DFT results

formula  symmetry  case  method  remark  result
SnCdTe2  R-3m  neutral V(Cd), 28-atom supercell  PBEsol  doubtful  DOS within ~0.4 eV of EF 0.312 states/eV per atom
scheelite-type YAsO4  I41/a  Hf(Y), 1 out of 4  r2SCAN  -  cell spin magnetic moment 1 μ_B; max. atomic spin moment ms 0.277 μ_B